Computed values

crystal	space group	functional	magnetic moment per atom [μB/atom]
Zr32Au14C16PS	Amm2, #38	r2SCAN	0.00